Computed values

methyl-terminated amorphous SiO2 with residual OH (2.8 Si-CH3 and 1.4 OH per nm²), a model of SiOCH, hydridodimethylaluminium adsorbed, simulation cell cross-section 1.45 nm² | ωB97M-V//r2SCAN+rVV10 (remark: not checked against measurements; one patch of a glass that a learned potential made; the slab may have a lower form) | molecular adsorption energy (negative if bound): -1.11 eV
W(110) (clean surface), MoOF4 adsorbed, simulation cell cross-section 1.13 nm² | RPBE//r2SCAN+rVV10 (remark: not checked against measurements; the adsorbed molecule has a nearly broken bond) | molecular adsorption energy (negative if bound): -2.11 eV
Ru(0001) (clean surface), butanal adsorbed, simulation cell cross-section 1.01 nm² | optB88-vdW//r2SCAN+rVV10 (remark: not checked against measurements) | molecular adsorption energy (negative if bound): -1.28 eV